Computed values

an O vacancy near the interface of amorphous HfO2 on amorphous SiO2, 0.8 Å into the amorphous SiO2 from interface 1
functional: HISS
remark: one site in one model; one charge is only metastable; the same calculation in HSE06 missed its lab check
ε(0/-1) − E_VBM, a-HfO2: 7.67 eV